1. TiNb5Mo6 in No. 71: r²SCAN+rVV10 average DOS within approximately ±0.4 eV of the Fermi level 0.845 states/eV per atom
2. Sn8Ge7Si in No. 1: BEEF-vdW (remark: doubtful) average DOS within approximately ±0.4 eV of the Fermi level 0.120 states/eV per atom